Computed values

At the r2SCAN+D3(BJ) level, body-centered cubic selenium(VI) fluoride shows a calculated VBM–CBM gap of 4.9 eV.
According to r2SCAN+D3(BJ), CdNa<sub>2</sub>SiSe<sub>4</sub> (I-42m) has a lowest zone-centre optic mode frequency (negative when imaginary) of 57.51 cm^-1, a mean high-frequency relative permittivity of 5.588, a static refractive index n(0) averaged over directions of 2.364 and a linear birefringence (e-ray index minus o-ray index) of 0.312.
At the mBJ level, NiC<sub>2</sub>N<sub>2</sub>SeS (Cm) shows a net magnetic moment μ of 0.3 μ_B/atom.
According to BEEF-vdW, SrPd2Ga (R-3m) has a density of electronic states g(E) within roughly 0.2 eV on either side of the Fermi level of 0.483 states/eV per atom and a mean Fermi velocity ⟨v<sub>F</sub>⟩ of 6.440 10⁵ m/s.
According to DFT-PBEsol, ZnHg<sub>3</sub>Te<sub>4</sub> (Pm) (uniaxial [100] strain of -3.6%, laterally clamped) has a strain energy of 10.81 meV atom⁻¹ and a tension-positive uniaxial stress of -2.989 GPa.
According to PET-OMAD-S (machine-learned potential), Cs2KAlH6 (Fm-3m) (remark: without LO-TO splitting) has a highest-frequency Γ mode without LO–TO splitting of 1491 cm^-1.
At the MACE-MPA-0+D3(BJ) (machine-learned potential) level, BiSb<sub>3</sub>P<sub>4</sub>Te<sub>4</sub> (P1) shows a bulk modulus B of 22 GPa.
At the PET-OMAD-S+D3(BJ) (machine-learned potential) level, Cs2SnCl2I2 (I4/mmm) (+0.8% biaxial strain in the (100) plane) shows a lowest zone-centre optic mode frequency (negative when imaginary) of 25.28 cm^-1.
At the r2SCAN0 level, Hf<sub>2</sub>ZrSSe<sub>5</sub> (P3m1) (under uniaxial strain of -1% in the [11-20] direction) shows a calculated lowest direct bandgap of 2.475 eV.
According to LMBJ, IrNaSSe (R3m) has a conduction-band effective mass of 0.48 m_e.
According to DFT (LDA), MgSrTe<sub>2</sub> (R-3m) (remark: without LO-TO splitting) has a highest-frequency Γ mode without LO–TO splitting of 227 cm^-1.
According to PET-OMat-S (machine-learned potential), Ti<sub>2</sub>ZrErP<sub>2</sub> (I4mm) has a shear modulus (VRH average) of 76.70 GPa, a polycrystalline Young's modulus (Hill) of 190.0 GPa, a C<sub>11</sub> of 191.0 GPa, a C<sub>12</sub> of 98.20 GPa, a C<sub>13</sub> of 72.88 GPa and a C<sub>33</sub> of 220.1 GPa.
According to DFT-r2SCAN, Si<sub>5</sub>C (I-4m2) has a lattice parameter a of 3.579 angstrom, a unit-cell parameter c of 15.42 angstrom, a density ρ of 2.563 g/cm³, a ⟨d<sub>NN</sub>⟩ of 2.167 angstrom, a shortest Si nearest-neighbour distance of 2.050 angstrom and a longest center-to-vertex distance in the Si coordination polyhedron of 2.294 angstrom.
According to vdW-DF-C09, TlCu<sub>4</sub>Ca (F-43m) has an atomic volume of 15 Å³ per atom.
According to DFT-PBEsol, Sn<sub>2</sub>AlYMg (P3m1) (remark: without LO-TO splitting) has a highest-frequency Γ mode without LO–TO splitting of 255 cm^-1.
According to PET-OMat-S (machine-learned potential), Al<sub>2</sub>Ga<sub>2</sub>InSb<sub>5</sub> (R3m) (remark: without LO-TO splitting) has a highest-frequency Γ mode without LO–TO splitting of 310 cm^-1.
At the vdW-DF2 level, AuPdSrSi<sub>2</sub> (I-4m2) shows a lowest zone-centre optic mode frequency (negative when imaginary) of 43.13 cm^-1.
At the PET-MAD-S 1.6 (machine-learned potential) level, Zn4SSe3 (Pmmm) shows a lowest zone-centre optic mode frequency (negative when imaginary) of -55.45 cm^-1.
According to PET-OMAD-S+D3(BJ) (machine-learned potential), ZnCd3Te4 (P3m1) has a bulk modulus B of 46 GPa.
At the DFT (LDA) level, Ta<sub>3</sub>Ti (P4/nmm) (lattice fixed to that of TiV<sub>3</sub>) shows a density of electronic states g(E) within roughly 0.2 eV on either side of the Fermi level of 1.265 states/eV per atom.
At the DFT-HSE06 level, BaNaBO<sub>3</sub> (C2/m) shows a calculated lowest direct bandgap of 5.529 eV.
At the PET-OMat-S+D3(BJ) (machine-learned potential) level, In<sub>4</sub>P<sub>3</sub>Sb (P-43m) shows a bulk modulus B of 56 GPa.
According to r2SCAN+rVV10, Mg2Zn2HfSnO8 (No. 12) has an enthalpy of formation of -2.5 eV atom⁻¹.
At the DFT-r2SCAN level, Ga2AlP2As (P3m1) (+3.6% biaxial strain in the (0001) plane) shows an out-of-plane strain ε<sub>⊥</sub> for the (0001) orientation of -1.479 %.
At the MACE-MPA-0 (machine-learned potential) level, Al<sub>2</sub>Cu<sub>2</sub>SeS<sub>3</sub> (C2) shows a shear modulus (VRH average) of 29.49 GPa, a polycrystalline Young's modulus (Hill) of 78.09 GPa, a Poisson's ratio (Voigt–Reuss–Hill average) of 0.324, a longitudinal sound speed in the polycrystalline material of 5.486 km s⁻¹, a polycrystalline transverse sound velocity of 2.798 km s⁻¹ and a θ<sub>D</sub> from elastic constants of 346.0 K.
According to HSEsol+SOC, RuIr (C2/m) has an atomic volume of 13 Å³ per atom.
According to DFT-HSE06, Ti5VC3N3 (P3m1) has a calculated VBM–CBM gap of 0.0 eV.
At the DFT-PBEsol level, Al<sub>2</sub>Cd<sub>4</sub>PNO<sub>4</sub> (Cm) shows an enthalpy of formation of -1.2 eV atom⁻¹.
According to SevenNet-0+D3(BJ) (machine-learned potential), InAl<sub>3</sub>Sc<sub>4</sub>O<sub>12</sub> (P-1) has an atomic volume of 10 Å³ per atom.
At the LC-ωPBE level, Hg<sub>3</sub>MgS<sub>4</sub> (C2/m) (remark: without LO-TO splitting) shows a highest-frequency Γ mode without LO–TO splitting of 383 cm^-1.
Experimentally, unstrained Cu2ZnSiS4 (wurtz-stannite, Pmn21) has a smallest direct gap of 3.32 eV (300 K). According to r2SCAN+D3(BJ), wurtz-kesterite CZSiS (-1.2% equibiaxial strain in (100)) has a calculated lowest direct bandgap of 2.267 eV.
According to DFT-r2SCAN, TiHf<sub>2</sub>C<sub>3</sub> (I4/mmm) (lattice fixed to that of Hf<sub>2</sub>ZrC<sub>3</sub>) has a density of electronic states g(E) within roughly 0.2 eV on either side of the Fermi level of 0.128 states/eV per atom, a directionally averaged bare plasma frequency of 3.396 eV, a ħω_p,ab of 3.340 eV, an intraband plasma frequency ω<sub>p</sub> (E ∥ c) of 3.504 eV, an orientation-averaged ρλ product of 28.15 10⁻¹⁶ Ω m² and a product of resistivity and electron mean free path in the ab plane of 29.25 10⁻¹⁶ Ω m².